| crystal | symmetry | case | method | remark | surface energy [J/m²] |
|---|---|---|---|---|---|
| NbCo4Al5 | P4/mmm | (110) surface, 6.0 Å film | MS1 | doubtful: it includes the strain energy of another functional's geometry | 2.45 |
| ZrAuGa | P-6m2 | (11-20) surface, 8.7 Å film | HISS | doubtful: it includes the strain energy of another functional's geometry | 1.94 |